DFT results

[r2SCAN+rVV10] Tl₂PdHg₂Cl₈ (space group C2/m, No. 12): formation energy per atom = -1.0 eV atom⁻¹
[GGA-PBEsol] BaAg2GeSe3S (space group Cm), +0.75% biaxial strain in the (010) plane: V/N = 25 Å3/atom
[mBEEF] SrAgO₂ (space group P4/mmm, No. 123): formation energy per atom = -1.7 eV atom⁻¹
[SevenNet-0 (machine-learned potential)] La₂Dy₂Ge₂O (space group I4/mmm, No. 139): stiffness matrix element C44 = 11.77 GPa, isotropic Poisson ratio (VRH) = 0.376, v_L (polycrystal) = 3.769 km s⁻¹, transverse sound velocity v_t of the polycrystalline aggregate = 1.682 km s⁻¹, elastic-constant Debye temperature T_D = 194.3 K
[HSE] Tl2NaLaF6 (space group I4/m) (remark: doubtful: it includes the strain energy of another functional's geometry): formation energy per atom = -3.0 eV atom⁻¹
[r2SCAN+D3(BJ)] MgO₁₀ (space group P4/mmm, No. 123): V/N = 10 Å3/atom
[r²SCAN] Ir₄CuAl₃ (space group Pmmm, No. 47), at 1.5 GPa: calculated energy band gap = 0.0 eV
[r²SCAN] Ti4ZrSiN2 (space group P-6m2): ρ_calc = 5.158 g/cm³, mean nearest-neighbour (NN) spacing = 2.271 angstrom, unit cell dimension a = 3.007 angstrom, cell length c = 13.93 angstrom, ⟨d_NN⟩ (Zr site, 12-fold coordination) = 3.084 angstrom
[RS-DDH] In₂Zn₂O₅ (space group P3̄m1, No. 164), fixed Sc₂Zn₂O₅ cell: calculated direct gap E_g,dir = 2.802 eV
[PET-OMat-S (machine-learned potential)] Pu₂Ir (space group P6̄2m, No. 189): V/N = 23 Å3/atom
[GGA-PBEsol] Co₄CuIn₃ (space group P3m1, No. 156): net spin moment = 0.7 μB/atom
[MACE-MPA-0 (machine-learned potential)] ordered Hg₀.₂₅Cd₀.₇₅Se₀.₅Te₀.₅ (space group R3m, No. 160): V/N = 34 Å3/atom